DFT results

Crystal  Symmetry  Method  Calculated E_gap [eV]
KAsSeS  Cm  HSE  0.83